Simulation summary

compound	system	functional	remark	result
α-quartz SiO2(0001) with 9.7 geminal silanols per nm²	etch step (*O)SiF3 + HCl(g) → *OH + SiClF3(g) (HCl breaking the last Si-O back bond; once the site has reacted with 1 HF), 1.44 nm² cell	r²SCAN+rVV10	-	Bader charge of the reacting O atom at the transition state -1.55 e; Bader charge of the reacting Si atom at the transition state 3.34 e; Bader charge of the reacting Cl atom at the transition state -0.71 e; Bader charge of the reacting H atom at the transition state 0.63 e
*SiCl3F → *SiCl3 + *F on t-MoSi2(112) (tetragonal phase, Si-terminated)	-	r²SCAN+rVV10//rev-vdW-DF2	not checked against measurements	reaction energy (each species adsorbed separately) -1.29 eV
amorphous InGaZnO4	Zn atom (bonded to 3 O; to 4 O without the defect; 1.96 Å from the defect) at an O vacancy (charge 0; the missing O was bonded to 1 In and 3 Zn; nearest metals In at 1.5 Å, Zn at 2.0 Å, Zn at 2.1 Å, Zn at 2.2 Å and Ga at 3.9 Å)	r2SCAN	not checked against measurements; a learned potential made the glass; with the core hole its sign may differ	initial-state Zn 1s binding-energy shift (relative to its element's mean in the defect-free film) 0.98 eV; initial-state Zn 1s binding-energy shift (relative to the same atom without the defect) 0.90 eV
free-standing (110) slab of polar orthorhombic (Pca21) ZrO2 with 8 cation layers	unpassivated film, in-plane lattice biaxially strained by -1.5%, c is the polar axis	r²SCAN+rVV10	not checked against measurements; the k-mesh can miss a band edge	ionisation energy (mean of both faces) 5.67 eV; electron affinity (mean of both faces) 1.78 eV; theoretical band gap (counting any surface states) 3.89 eV
the aqueous cleavage of the Si-Ge bond of Si(GeH3)(OH)2-GeH3 (a cluster model of SiGe) by acid hydrolysis with H3O⁺	3 further explicit waters, etchant at 1 mol/L, an alternative to the lowest path found, associative path	ωB97M-V/C-PCM//B3LYP-D4	this method missed its lab check; a structure keeps a stray imaginary mode; probably too high, as the hydronium must stay beside the bond; ωB97M-V's barriers for Ge and SiGe are far above those from measured etch rates	Gibbs energy barrier at 25 °C (largest rise from the reactants or any minimum reached first) 151.2 kJ/mol
bare W(110) surface	reaction HfCl4 → HfCl3* + Cl* at a full inhibitor layer of isopropanol (bound by iPrOH → C3H7O* + ½ H2; 4.0 per nm²), at a gas pressure of 10 Pa, in a 1.48 nm² simulation cell	transition-state theory on r²SCAN+rVV10	not checked against measurements; from a constrained structure, not a true saddle; the inhibitors move aside, over an unknown barrier; the top may be a constrained point on the way into the layer; with estimated vibrations	Arrhenius activation energy of the reaction from the adsorbed state (250 °C) 0.75 eV; log10 of the prefactor of the reaction from the adsorbed state in s⁻¹ (250 °C) 12.1; log10 of the rate constant of the reaction from the adsorbed state in s⁻¹ (250 °C) 4.9; log10 of the reverse rate constant in s⁻¹ (250 °C) -1.7; log10 of the forward rate per site in s⁻¹, ignoring the reverse reaction (250 °C) -4.9
wurtzite Al0.83Sc0.17N with La on 12.5% of the cation sites	stress-free, one quasi-random Al34Sc8La6N48 cell, single domain	HSE06	the same calculation in r2SCAN+rVV10 missed its lab check	piezoelectric constant d33 14.5 pm/V; piezoelectric constant d31 -5.9 pm/V; piezoelectric constant d15 -5.6 pm/V; piezoelectric constant d33,f of a clamped film (along c) 8.84 pm/V
PbTiO3 crystallized in a perovskite lattice	sp. gr. P4mm, zero applied stress, pseudo-cubic basis with c ≥ b ≥ a	PBEsol	the same calculation in r2SCAN+rVV10 missed its lab check; functionals give different forms of the perovskite cell; the cell is polar, so this may be a frozen ferroelectric's response	soft-mode frequency along a 94 cm-1; soft-mode frequency along b 94 cm-1; soft-mode frequency along c 155 cm-1; soft-mode share of the ionic permittivity along a 0.51; soft-mode share of the ionic permittivity along b 0.51; soft-mode share of the ionic permittivity along c 0.59
C at the Σ13 (431)[-111] symmetric tilt grain boundary in bcc Mo	one solute atom per 1.01 nm²	r2SCAN	only its sign was checked against measurements	Rice-Wang change in the work of separation per solute atom (negative if embrittling) (solute at its most stable site on either fracture surface) 0.17 eV; change in the work of separation per area (solute at its most stable site on either fracture surface) 0.03 J/m²
elementary step AlH(acac)* → AlH* + acac* over the Ir(111) slab	acac: acetylacetonate	optB88-vdW//rev-vdW-DF2	this method puts whole depositions too far uphill	reaction energy (each species adsorbed separately) 1.71 eV
amorphous In-Ga-Zn-O (In:Ga:Zn = 1:4:1)	Ga atom (bonded to 4 O; 2.54 Å from the defect) at interstitial H (charge -1; as a hydroxyl; nearest metals Ga at 2.4 Å, Ga at 2.5 Å, Ga at 2.9 Å, In at 3.1 Å and Ga at 3.3 Å)	r2SCAN	such values missed their lab check; a learned potential made the glass; metals trap two of the electrons, and in HSE06 such forms are almost never as stable as charge +1	quadrupole coupling C_Q of ⁷¹Ga -12.5 MHz; field-gradient asymmetry η 0.33
electron-impact ion-pair formation from gas-phase CoHF giving CoF⁺ and H⁻	-	PBE0-D3(BJ)//ωB97X-D3(BJ)	not checked against measurements	thermochemical threshold energy at 0 K 10.94 eV